Sr4SbP2 (I-42d, no. 122), neutral point defect Xe_{i}, 28-atom cell, from the pure elements
functional: rMS-RPBEl
remark: doubtful: it includes the strain energy of another functional's geometry
formation energy: 1.51 eV

Ga4TeSe3 (Pmn2_1, no. 31), neutral point defect V_{Ga} (site 3 of 4), 32-atom cell, from the pure elements
functional: r2SCAN+D3(BJ)
remark: doubtful
formation energy: 2.48 eV

Mg3Pt12Bi (P4/mmm), neutral Pt vacancy (site 5 of 5), 32-atom cell, from the pure elements
functional: r2SCAN
formation energy: 0.66 eV

WSTe (P-6m2), neutral H interstitial, 24-atom cell, from the pure elements
functional: LDA
remark: doubtful: it includes the strain energy of another functional's geometry
formation energy: 0.05 eV

FrSbO3 (P-1, no. 2), neutral point defect V_{Fr}, 30-atom cell, from the pure elements
functional: r2SCAN
remark: doubtful: the cell isn't fully relaxed
formation energy: 4.72 eV

ScSb (P6_3/mmc, no. 194), neutral point defect Sb_{i}, 32-atom cell, Sb-rich
functional: r2SCAN+SOC
remark: doubtful: it includes the strain energy of another functional's geometry
formation energy: 2.74 eV

BaCu2P2 (P4/nmm, no. 129), neutral point defect V_{P} (4-fold site), 30-atom cell, from the pure elements
functional: PET-OMat-S (machine-learned potential)
formation energy: 0.34 eV

Ca4Zn3In (I4/mmm), neutral Zn vacancy (site 2 of 2), 32-atom cell, from the pure elements
functional: MACE-MPA-0 (machine-learned potential)
formation energy: 0.75 eV

Ti5Ta5W2 (C2/m, no. 12), neutral point defect W_{Ta} (site 3 of 3), 36-atom cell, from the pure elements
functional: PBEsol
formation energy: -0.24 eV

Ag9In2Bi (P4/mmm, no. 123), neutral point defect C_{i}, 24-atom cell, from the pure elements
functional: PBEsol
formation energy: 3.91 eV

GeSb4S7 (P-3m1, no. 164), neutral point defect Ge_{i}, 36-atom cell, from the pure elements
functional: r2SCAN+rVV10
remark: doubtful: it includes the strain energy of another functional's geometry
formation energy: 1.86 eV

Sr2MgPd3Ge4 (P-4m2), neutral Mg-on-Pd antisite (5-fold site), 30-atom cell, from the pure elements
functional: BEEF-vdW
remark: doubtful: it includes the strain energy of another functional's geometry
formation energy: 1.20 eV

Ca2RhAl3 (R-3m, no. 166), neutral point defect V_{Rh}, 24-atom cell, from the pure elements
functional: mBEEF
remark: doubtful: it includes the strain energy of another functional's geometry
formation energy: 2.42 eV

Ga5AlN2P4 (Cm, no. 8), neutral point defect P_{Ga} (site 1 of 5), 36-atom cell, from the pure elements
functional: r2SCAN
remark: doubtful: the cell's symmetry or starting geometry may have kept it from a lower structure
formation energy: 2.91 eV

BaTiN2 (P4/nmm, no. 129), neutral point defect H_{i}, 32-atom cell, from the pure elements
functional: r2SCAN+D3(BJ)
formation energy: 0.76 eV

MgCd3O4 (Cmmm, no. 65), neutral point defect V_{Cd} (site 1 of 2), 32-atom cell, from the pure elements
functional: TM
formation energy: 3.44 eV